First-principles data

GaAlAs2 (P-4m2) doped with silicon to 6.8×10²⁰ cm⁻³ (6.25% of the aluminum sites), neutral dopants arranged periodically in an ordered alloy, fixed undoped r2SCAN cell, without spin-orbit interaction by r2SCAN meta-GGA (remark: not checked against measurements; the sampled k-points may miss some valleys) → penetration of the Fermi level into the conduction band of the impurity-free host with as many electrons in a uniform positive background 0.434 eV
4H-silicon carbide, substitutional Ag impurity at the Si site (Ag_Si), 4H polytype, charge -2, spin 1/2, on the hexagonal site of Si, about C1 symmetry, nucleus: C with 4 Si at 1.87 to 1.90 Å, 2.91 Å from the atom with the most spin by HSE06 hybrid DFT → smallest-magnitude principal value of the ¹³C hyperfine tensor 7.21 MHz, ¹³C hyperfine principal value A_2 (intermediate in magnitude) 7.31 MHz, largest-magnitude principal component of the carbon-13 HFC tensor 24.1 MHz, core-polarization correction to the ¹³C Fermi-contact hyperfine coupling -6.19 MHz
Si(100)-(2×1), with one F on each dimer atom, etch step (*Si)SiF3 → *SiF + SiF2(g) (SiF2 leaving; once the site has reacted with 2 F2), 1.18 nm² cell by ωB97M-V//r²SCAN+rVV10 (remark: r2SCAN+rVV10 missed its lab check on barriers) → reverse barrier from the adsorbed products 0.30 eV
Ge at the Cu/SiO2 coincidence phase boundary, (111) plane of Cu against the O-terminated (0001) plane of α-quartz SiO2, areal solute density 1/0.66 nm⁻², commensurate 4:1 surface cells, θ = 0°, ε(SiO2) = 2.8%, 2.8% by RPBE (remark: the same calculation in r2SCAN missed its lab check; an idealized interface, with no sites tried inside the SiO2; the conductor would break within itself first; the bare oxygen-rich face may have a lower form) → free-surface minus interface segregation energy per solute atom (Rice-Wang, negative = embrittling), with the solute on the Cu fracture surface -0.39 eV
bare Ti(0001) substrate, ordered monolayer of the amine C18H39N (R-NH2 → RNH2*, R = octadecyl), 4.49 molecules/nm², 1 per cell by optB88-vdW on rev-vdW-DF2 geometries (remark: not checked against measurements; r2SCAN+rVV10's magnetism here may be an artefact; noisy by about 0.05 eV) → φ (uncoated substrate) 4.59 eV
N out-diffusion at the Ni/Si-terminated NiSi(010) surface, lattice setting b < a < c, 1.7 × 10¹⁴ N atoms/cm², initial state the most stable site at depth ≤ 2.15 Å, final state the most stable surface site by rev-vdW-DF2 + harmonic transition-state theory (remark: not checked against measurements; a host atom moved far off its site; metastable, as a structure with a displaced host atom lies lower; a whole plane shifted sideways, so it may depend on the slab's size) → log10 k (k in s⁻¹) at 200 °C 12.4, log10 k (k in s⁻¹) at 300 °C 12.5, log10 k (k in s⁻¹) at 400 °C 12.5
ZrSi2 (space group Cmcm), Si migration by the vacancy mechanism, self-diffusion, axes c < a < b by RPBE on r²SCAN geometries (remark: not checked against measurements; activation energies built on it missed their lab check) → migration energy along [001] 1.17 eV, upper-bound activation energy for migration in three dimensions 1.49 eV
CuGaP2Se6 monolayer, CuInP2S6 structure type, dipole-up state, relaxation started from a polar geometry by r2SCAN meta-GGA (remark: not checked against measurements; another form is lower than the polar one) → theoretical band-gap energy 1.22 eV
Pca2_1 Hf0.5Zr0.5O2 (011) slab in vacuum (8 cation layers), polar axis: c, ordering: alternate Hf and Zr planes, cell area: 37 Å², adsorbed per face: 3 H2O/cell, positive-to-negative face transfer: 1 H⁺/cell by r²SCAN+rVV10 (remark: the same calculation in HSE06 missed its lab check; some molecules are loosely bound and turn easily; sensitive to the arrangement of H; the k-mesh can miss a band edge) → ionisation energy from the bulk band edge (polarisation's negative face) 6.69 eV
non-crystalline GeSe, reaction Ge-Ge + HCl → Ge-Cl + H-Ge of one molecule with one Ge-Ge bond, at one 2.52 Å bond picked as typical, with the attacked Ge bonded to 4 Ge, and the leaving Ge to 2 Se and 2 Ge at angles of 85°, 114° and 120° to the bond by rev-vdW-DF2 on r²SCAN+rVV10 geometries (remark: the same calculation in r2SCAN+rVV10 missed its lab check on reaction energies; a learned potential made the glass; other bonds change too) → reaction energy relative to the gas-phase molecule and the pristine glass (negative = exothermic) 1.26 eV
conversion of cyclo[CH(CH3)CH2N(CH3)2SiO]* into SiOCH(CH2N(CH3)2)(CH3)* on nickel(111) by rev-vdW-DF2 (remark: not checked against measurements) → reaction energy at infinite separation of the adsorbed species 0.23 eV
HfSiO4 (hafnium silicate) (space group I41/amd), Sb interstitial (Sb_i), in the lowest-lying minimum on its diffusion path by DFT (PBEsol) (remark: a rival form or path lies close; not checked against measurements) → relaxation volume ΔV_rel of the +3 charge state, Fermi energy at the valence band edge 24.0 Å³, ΔV_rel (q = +3, E_F = E_C) 35.0 Å³
wurtzite aluminum nitride (space group P63mc), vacancy–Ge defect pair (Vac_N–Ge_Al), charge -3, spin 1/2, about Cs symmetry, nucleus: N with 3 Al at 1.79 to 1.81 Å, 2.72 Å from the atom with the most spin, mean of 2 alike by HSE06 hybrid DFT → p contribution to the site's PAW-sphere spin magnetisation 0.061 electrons
O-vacancy defect near the Hf0.5Zr0.5O2(100) (orthorhombic)/Al2O3 (amorphous) interface, d = 1.0 Å from interface 2 into a-Al2O3, first shell 2 Al / 1 Zr by r2SCAN meta-GGA (remark: one site in one model; shallow levels aren't counted; a lower structure may be missing) → favored charge state at E_F = E_V of orthorhombic Hf0.5Zr0.5O2 2 e, stable charge state with the Fermi level at the CBM of orthorhombic Hf0.5Zr0.5O2 0.00 e
hexagonal La2O3 (space group P-3m1), Ge on La's site next to Y on La's site, charge 0, spin 1/2, about Cs symmetry, nucleus: O with 1 Ge at 1.92 Å, 2 La at 2.47 Å and 1 Y at 2.51 Å, 1.92 Å from the atom with the most spin by r²SCAN on HSE06 geometries (remark: this charge is never the stable one; in a test radical the isotropic part was over 25% off the all-electron value) → ¹⁷O A_iso -103 MHz, anisotropic part b of the ¹⁷O hyperfine interaction (A∥ = a_iso + 2b) -20.7 MHz
wurtzite zinc oxide (space group P63mc), Cu–Al defect pair (Cu_Zn–Al_Zn), charge +1, Cs symmetry, local vibrational mode: the 4th highest of 7, mostly of atoms other than the defect's Al by r2SCAN meta-GGA (remark: its lab check passed, but had no case like this) → harmonic frequency 656 1/cm